crystal, space group, system, method, remark, result
monoclinic HfO2, P21/c, "W on Hf's site next to interstitial H, charge +1, spin 1, about C1 symmetry, nucleus: O with 1 W at 2.12 Å and 3 Hf at 2.15 to 2.27 Å, 2.12 Å from the atom with the most spin", r2SCAN on HSE06 geometries, in a test radical the isotropic part was over 25% off the all-electron value, isotropic ¹⁷O HFCC -3.85 MHz; electron–nuclear dipolar coupling constant T for ¹⁷O (A∥ = A_iso + 2T) -2.70 MHz
alpha-Al2O3, -, "lanthanum replacing aluminum next to gallium replacing aluminum, charge +2, spin 1, about C1 symmetry, nucleus: O with 4 Al at 1.87 to 2.24 Å and 1 O at 2.11 Å, 7.3 Å from the atom with the most spin", DD-PBE0 on HSE06 geometries, -, isotropic ¹⁷O HFCC -31.6 MHz; electron–nuclear dipolar coupling constant T for ¹⁷O (A∥ = A_iso + 2T) -48.5 MHz; C_Q(¹⁷O) -10.1 MHz; spin density integrated over the atom's Voronoi cell 0.592 electrons
monoclinic ZrO2, P21/c, "Hf on Zr's site next to Si on Zr's site, charge -1, spin 1/2, about C1 symmetry, nucleus: O with 3 Zr at 2.08 to 2.14 Å, 2.84 Å from the atom with the most spin", PBEsol on HSE06 geometries, -, isotropic ¹⁷O HFCC -35.9 MHz; electron–nuclear dipolar coupling constant T for ¹⁷O (A∥ = A_iso + 2T) -3.50 MHz; C_Q(¹⁷O) 0.70 MHz; spin density integrated over the atom's Voronoi cell 0.046 electrons